{"formula": "elemental silicon", "case": "Ga_Si-Ga_Si complex, charge -1, spin 1/2, about D3d symmetry, nucleus: Si with 4 Si at 2.36 Å, 4.39 Å from the atom with the most spin, mean of 6 alike", "xc": "PBEsol on HSE06 geometries", "local spin population from Voronoi analysis [electrons]": 0.001}
{"formula": "4H-carborundum", "case": "P_Si-Va_Si complex, 4H polytype, charge 0, spin 3/2, on the hexagonal site of Si and the quasi-cubic site of Si, about Cs symmetry, nucleus: Si with 4 C at 1.84 to 1.91 Å, 1.84 Å from the atom with the most spin, mean of 2 alike", "xc": "DFT-HSE06", "local spin population from Voronoi analysis [electrons]": 0.011, "PAW-sphere s spin population of the atom [electrons]": -0.003, "p-projected spin magnetization within the atom's PAW sphere [electrons]": -0.007, "d contribution to the site's PAW-sphere spin magnetisation [electrons]": 0.011}